crystal & space group & case & theory & result & expt. \\
\hline
ordered In0.75Ga0.25As0.5Sb0.5 & Cm & +2.4% biaxial strain in the (010) plane, other dimensions held & PBEsol & E_strain 11.34 meV per atom; ⟨σ_∥⟩ (tension positive) 2.641 GPa & - \\
NaSnO3 & P4mm & - & PBEsol & enthalpy of formation -1.21 eV atom⁻¹ & - \\
vanadium mononitride & Fm-3m & on the lattice of NbN & PBE & DOS near E_F (about ±0.2 eV) 1.289 states/eV per atom; spin polarization near the Fermi level 57.60 %; maximum atom-resolved spin moment 1.106 Bohr magnetons & - \\
BaCdBiF & P4/nmm & - & PET-MAD-S 1.6 (machine-learned potential) & B_0 35 GPa & - \\
ScCu2GaO4 & P-3m1 & -1.6% uniaxial strain along [0001] & PBEsol & volume per atom 11.7 Å^3/atom & - \\
Zn2SSe & Pmn21 & +0.8% biaxial strain in the (010) plane & PBEsol & volume per atom 20.9 Å^3/atom & - \\
ZrWAl6 & C2/m & +2% biaxial strain in the (001) plane & PBEsol & distance from W to its farthest first-shell neighbor 2.941 Å; out-of-plane strain ε_⊥ for the (001) orientation -1.292 % & - \\
cubic SbK3 & Fm-3m & - & r2SCAN & computed minimum direct band gap 1.327 eV & band gap = 1.4 eV (cubic, p-type) \\